Simulation summary

With r2SCAN's bands fitted to HSE06's (with spin-orbit coupling), we obtain for tetragonal ZrRuOsSi (#129) (temperature: 300, bands: hse06, carriers: holes, doping: 19) an electronic band gap used (HSE06 hybrid functional, spin-orbit effects included) of 0.76 eV.
With r2SCAN, we obtain for tetragonal ScHf2Ta4Nb8 (#87) a heat of formation of 0.06 eV/atom.
With r2SCAN, we obtain for hexagonal Sc3Si5 (11-21) (#189) a surface energy γ of 1.11 J/m2.
Calculations on rhombohedral SmBi3O6 (#146) with r2SCAN (remark: 4f moments left out) yield a magnetic moment of 0.00 μB/atom.
With r2SCAN, we obtain for rhombohedral Ca5Sm2Rh (#166) a width of the photon-energy range with indefinite permittivity of 0.00 eV, a C* (CIE L*C*h) of 11, a perceptual lightness L* of 78, a redness (a*) of 3, a b* component in CIE L*a*b* color space of 11 and a plasma energy (minimum over polarisation directions) of 3.01 eV.
With r2SCAN+rVV10, we obtain for the (130) surface of CsPrCuTe3 (Cmcm) a work function φ of 4.76 eV.
Calculations on the (02-21) surface of NaTaO3 (R-3c) with r2SCAN yield a surface energy γ of 1.28 J/m2.
Calculations on triclinic Be3SiO5 (#2) with r2SCAN yield a mean atomic volume of 9.2 Å³/atom.
Calculations on trigonal Rb3Au3Zn4 (10-12) (#164) with LDA yield a work function φ of 3.39 eV.
With r2SCAN, we obtain for trigonal ScInGa2S6 (#144) a bulk modulus B of 30 GPa.
With AMSET without the carriers' screening of phonons (r2SCAN's bands fitted to HSE06's, with spin-orbit coupling), we obtain for orthorhombic MgCd2Sb6 (#22) (temperature: 600, bands: hse06, carriers: electrons, doping: 19) a relative contribution of polar optical phonons to electron scattering in the pure crystal at 600 K of 94 %, a 1/τ_POP (electrons, pure crystal, 600 K) of 34.6 per ps, an electrical conductivity σ calculated with AMSET for 10¹⁹ cm⁻³ electron doping at 600 K of 424 S/cm and a S (AMSET, ne = 10¹⁹ cm⁻³, T = 600 K) of -133 μV K⁻¹.
Calculations on trigonal Li6Al2Si (#164) (spin-orbit: if heavy) with phonons alone in r2SCAN, at 300 K yield a r2SCAN electron-phonon resistivity at room temperature, SOC-corrected where applicable of 21.87 micro-ohm cm and a r2SCAN electron mean free path at room temperature, including any spin-orbit correction of 10.2 nm.
With HSE06, we obtain for orthorhombic InP8N14 (#44) a mean atomic volume of 12.9 Å³/atom.
Calculations on tetragonal CdZnGe2As4 (#82) with r2SCAN yield a magnetic moment of 0.00 μB/atom.
With r2SCAN, we obtain for orthorhombic RuBe3 (011) (#51) a work function φ of 4.44 eV.
With HSE06, we obtain for cubic Dy2Ge2O7 (dysprosium digermanate) (#227) (remark: 4f levels left out) a theoretical energy gap of 5.17 eV.